Task: estimate the r2SCAN ΔSCF on r2SCAN+rVV10 geometries result for a surface Hf atom (bonded to 3 O and 3 F, and to N of the adsorbate; 2.7 Å below the adsorbate-free surface's top heavy atom) beside intact adsorbed NH3 on amorphous HfO2 surface at a coverage of 6.7 F atoms per nm² (surface coverage 0.84 nm⁻²) (remark: its lab check passed, but had no case like this; one small patch, and a learned potential made the glass; the surface is metastable, as it has a lower form; a bond of the surface opens; less sure for a transition metal in a compound).
Answer: Hf 4f7/2 binding energy shift relative to the substrate peak 0.62 eV, Hf 4f7/2 XPS shift due to initial-state effects, measured from the substrate's own peak 0.40 eV and final-state component of the Hf 4f7/2 CLS (referenced to the substrate line) 0.22 eV